At the HSE06 hybrid DFT level, near-interfacial V_O defect with one N atom added, a-Al2O3 on a-InGaZnO4 (1.6 Å into the a-InGaZnO4 from interface 2) (remark: one site in one model; shallow levels aren't counted; includes a wider rearrangement of the stack) shows an energetically favored charge state with the Fermi level at the top of the valence band of amorphous InGaZnO4 of 4 e and a stable charge state at the CBM of amorphous InGaZnO4 of -1 e. According to TASK, V_O + 2 H near the amorphous SiO2/amorphous InGaZnO4 interface, model 2 (1.7 Å into the a-SiO2 from interface 1) (remark: one site in one model; shallow levels aren't counted; the passivant doesn't stay bonded at the defect; includes a wider rearrangement of the stack; its depth differs with its charge) has an energetically favored charge state with the Fermi level at the top of the valence band of amorphous InGaZnO4 of 4 e and a stable charge state at the CBM of amorphous InGaZnO4 of 0.00 e. According to TASK, an O vacancy near the interface of amorphous HfO2 on amorphous InGaZnO4 (2.4 Å into the amorphous InGaZnO4 from interface 1) (remark: one site in one model; shallow levels aren't counted; includes a wider rearrangement of the stack; a lower structure may be missing) has an energetically favored charge state with the Fermi level at the top of the valence band of amorphous InGaZnO4 of 2 e and a stable charge state at the CBM of amorphous InGaZnO4 of 0.00 e.